Simulation summary

gas-phase Ru(CO)₄(NH₃) fragmentation yielding Ru(CO)₃(NH₃) and CO; B2GP-PLYP-D3(BJ)//ωB97X-D3(BJ) (remark: not checked against measurements); bond strength (BDE, 0 K): 1.18 eV
amorphous In-Ga-Zn oxide (In:Ga:Zn = 4:1:1), O atom (neighbours Ga at 1.81 Å (which has 4 O), Ga at 1.87 Å (4 O), Zn at 1.95 Å (4 O)), defect-free, quenched sample 2, 1 eV broadening, energy scale calibrated to ZnO's measured peak; r2SCAN with a full core hole (remark: not checked against measurements; a learned potential made the glass); height of the only peak in the O K-edge absorption cross-section: 1.41 Mb
amorphous InGaZnO4 (cooled at 270 K/ps), nearest metal to an H on metal at an O vacancy holding one H (charge -1; with two electrons trapped on metals); r2SCAN ΔSCF (remark: not checked against measurements; a learned potential made the glass; without the cell's charged background, about 0.2 eV higher per unit of positive charge; most sites may ionize in a larger cell; most sites include a lasting rearrangement of the glass; most sites are probably less stable than at charge +1); Zn 2p binding energy minus its mean value in the defect-free film (averaged over 7 Zn sites): 0.26 eV; Zn 2p binding energy minus its mean value in the defect-free film (minimum over 7 Zn sites): 0.01 eV; Zn 2p core-level shift (CLS) from the mean Zn 2p BE of the defect-free film, maximum across the 7 sites that are Zn: 0.67 eV
a-In-Zn-O (cation ratio In:Zn = 1:1), O atom (bonded to 2 In and 2 Zn; 3.19 Å from the defect) at interstitial H (charge -1; as a hydroxyl; nearest metals Zn at 2.5 Å, Zn at 2.5 Å, Zn at 2.6 Å, In at 2.6 Å and In at 2.6 Å); HSE06 on r2SCAN geometries (remark: such values missed their lab check; a learned potential made the glass; metals trap two of the electrons, and in HSE06 such forms are almost never as stable as charge +1); C_Q (e²qQ/h) of ¹⁷O: -1.22 MHz
body-centred cubic Mo(110) / melt-quenched W₅Si₃ / body-centred cubic Mo(110) structure with a W₅Si₃ thickness near 10 Å, average of 3 small cells, bottom to top, close-packed directions parallel; r2SCAN + Landauer transport (remark: this method missed its lab check on sharp joins of pure metals; a learned potential made the glass; the film is partly ordered); AR: 2.87 fΩ m²
CdI2-type hafnium(IV) sulfide, Mg in an interstitial position; hybrid DFT (HSE06) (remark: a further charge may be stable; a lower state may be missing; this method missed its lab check); highest stable charge state: 2 e; lowest thermodynamically stable charge state: 0.00 e
cyclo[CH2CHCHCHCHCH] adsorbed on Al-terminated γ-TiAl(110); optB88-vdW//rev-vdW-DF2 (remark: the same calculation in rev-vdW-DF2 missed its lab check); formation energy relative to CH₄(g) and H₂(g): 6.05 eV
the reaction Ru(EtCp)(dmpd)* → Ru(CH3C(CH)CHC(CH2)CH3)(EtCp)* + H* on Ru(0001) precovered with 1.3 dmpd per nm², 1.59 nm² cell, dmpd: 2,4-dimethylpentadienyl; harmonic transition-state theory on optB88-vdW//rev-vdW-DF2 (remark: the same calculation in rev-vdW-DF2 missed its lab check on clean surfaces' barriers; any barrier to entering the layer is left out; may be too fast, as any rise to the separated fragments isn't counted); log10 of the reactive uptake coefficient at 300 °C, excluding site blocking by the layer: -0.2